Computed values

At the GGA-PBEsol level, a neutral Ga vacancy (5-fold site) in Y2AuCu4Ga3 (P-4m2) (30-atom cell) shows a mean density of states in a window of roughly ±0.4 eV centred on E_F of 0.537 states/eV per atom.